Crystal	System	Functional	Remark	Total energy relative to the ferroelectric orthorhombic phase (Pca21) [meV per formula unit]
Ge/Ce-codoped Hf0.5Zr0.5O2 in the antipolar Pbca phase, 6.25 cation% Ge and 6.25 cation% Ce	fully relaxed Hf14Zr14Ge2Ce2O64 supercell, one special quasi-random structure	HSE06 on r2SCAN+rVV10 geometries	not checked against measurements	21.7